Calculated properties

According to r²SCAN, Sc3ZnN (space group Imma) (anion: N) has a reaction energy for hydrolysis to NH3 of -3.47 eV per H₂O.